Computed values

tetragonal Ruddlesden–Popper La$_{4}$Ni$_{3}$O$_{10}$, +0.5% uniaxial strain along [001] by GGA-PBEsol (remark: doubtful) => maximum spin magnetic moment on a single atom 0.205 μB
CdHgTe$_{2}$ (P3m1, trigonal) by Stillinger-Weber (force field) => volume per atom 33.8 Å^3/atom
TiReS$_{4}$ (P$\bar{6}$m2, hexagonal) by rev-vdW-DF2 => formation energy per atom -0.88 eV atom⁻¹
HfS$_{2}$ (I4$_{1}$/amd, tetragonal) by GGA-PBE => density ρ 5.628 g/cm3, ⟨d$_{NN}$⟩ 2.525 Å, lattice parameter a 5.035 Å, length of lattice vector c 11.29 Å, avg. NN distance at the S site (3 neighbors) 2.532 Å [experiment: HfS2 (P-3m1): density 6.03 g/cm³]
Ba$_{2}$LaCu$_{3}$O$_{7}$ (Pmmm, orthorhombic) by GGA-PBEsol => longest O bond length in the first coordination shell 1.973 Å
Zr$_{2}$NbCN$_{2}$ (Cm, monoclinic), Cm order with 44% unlike pairs by LDA (remark: doubtful: it includes the strain energy of another functional's geometry) => ΔE vs. Pm order -6.681 meV atom⁻¹
Nb5N6 (P63/mcm) by rev-vdW-DF2 (remark: doubtful) => D(E) averaged from about 0.4 eV below to about 0.4 eV above E$_{F}$ 0.284 states/eV per atom
LuScSi$_{2}$O$_{7}$ (C2, monoclinic), -1.6% biaxial strain in the (010) plane by GGA-PBEsol => longest Si bond length in the first coordination shell 1.640 Å, lattice strain Δd/d$_{0}$ of the (010) planes 1.797 %